{"compound": "underdense amorphous InGaZnO4 of density 5.24 g/cm³", "system": "O atom (bonded to 1 In and 2 Zn; 2.85 Å from the defect) at interstitial H (charge +1; as a hydroxyl; nearest metals In at 2.8 Å, Zn at 2.9 Å, In at 3.0 Å, Zn at 3.0 Å and In at 3.1 Å)", "method": "DFT-r2SCAN", "remark": "such values missed their lab check; a learned potential made the glass; includes a lasting rearrangement of the glass", "C_Q(¹⁷O) [MHz]": 5.24, "quadrupolar asymmetry": 0.37}